Task: estimate the r2SCAN+rVV10 result for BeLiB5As (Cmce).
Answer: K_0 139 GPa

Task: estimate the r2SCAN result for Zr2HfP (P4_2/n).
Answer: K_0 133 GPa

Task: estimate the r2SCAN+rVV10 result for Co2MgCa2Na2Si2 (I4mm).
Answer: K_0 25 GPa

Q: What does r2SCAN give for CoSbS (P2_13)?
A: The K_0 is 119 GPa.

Q: What does PBEsol give for Ag2RuV4Ti (P4/nmm)?
A: The K_0 is 170 GPa.

Q: What does r2SCAN give for Nd2Se3 (Pnma)?
A: The K_0 is 67 GPa.

Task: estimate the r2SCAN+rVV10 result for K2Ba2Te3 (P4/nmm).
Answer: K_0 24 GPa

Q: What does r2SCAN give for CuTiGe (P-62m)?
A: The K_0 is 140 GPa.

Task: estimate the r2SCAN result for VIr3 (Pm-3m).
Answer: K_0 349 GPa

Task: estimate the PBEsol result for LaCaGe3 (Cmcm).
Answer: K_0 61 GPa

Task: estimate the PBEsol result for Cr3Si-type SnMo3.
Answer: K_0 236 GPa

Task: estimate the r2SCAN+D4 result for HgBi2O4 (C2/m).
Answer: K_0 41 GPa

Task: estimate the r2SCAN result for Ge2SiN4 (R-3).
Answer: K_0 217 GPa

Task: estimate the r2SCAN result for Ta7Ru16Al9 (P4/mmm).
Answer: K_0 254 GPa

Task: estimate the r2SCAN result for Nb2Zr4Sc4KC9F2 (R-3m).
Answer: K_0 166 GPa

Q: What does r2SCAN give for Mo24N13 (Pm)?
A: The K_0 is 321 GPa.

Task: estimate the r2SCAN result for Be2BPN4 (I-42m).
Answer: K_0 278 GPa

Measurements on TiO2 (rutile, P42/mnm) find a bulk modulus of 215.5 GPa (adiabatic, ultrasonic).
Task: estimate the r2SCAN result for TiO2 (Fmm2).
Answer: K_0 198 GPa

Task: estimate the r2SCAN result for LuNi (I41/amd).
Answer: K_0 95 GPa

Task: estimate the r2SCAN+rVV10 result for In2Mg2Se5 (R3m).
Answer: K_0 44 GPa

Task: estimate the r2SCAN+D4 result for BiCu2SbS4 (Cm).
Answer: K_0 44 GPa

Task: estimate the r2SCAN result for Dy2O2S (P6_3/mmc).
Answer: K_0 133 GPa

Q: What does r2SCAN+rVV10 give for Li3RbCs3Te3 (P4/nmm)?
A: The K_0 is 10 GPa.

In experiments on Ti4AlN3 (P63/mmc), the bulk modulus is 185 GPa (sound velocities).
Task: estimate the PBEsol result for 413 MAX phase Ti4AlN3.
Answer: K_0 212 GPa

Q: What does r2SCAN give for Lu4Si6P3N17 (Cm)?
A: The K_0 is 189 GPa.

Task: estimate the r2SCAN result for Al2Mn2Ge (P4/nmm).
Answer: K_0 92 GPa

Task: estimate the r2SCAN result for GeO (P2_12_12_1).
Answer: K_0 30 GPa

Task: estimate the LDA result for Sc2CsS3 (P-3m1).
Answer: K_0 70 GPa

Task: estimate the r2SCAN result for IrCo (Pmma).
Answer: K_0 274 GPa

Task: estimate the PBEsol result for Sn3Nb3Ti9C8As3 (Pm).
Answer: K_0 140 GPa

Q: What does r2SCAN+D4 give for VO(AsO4)·2H2O (Pc)?
A: The K_0 is 23 GPa.

Task: estimate the r2SCAN+rVV10 result for Sn2Cs2O3 (I2_13).
Answer: K_0 26 GPa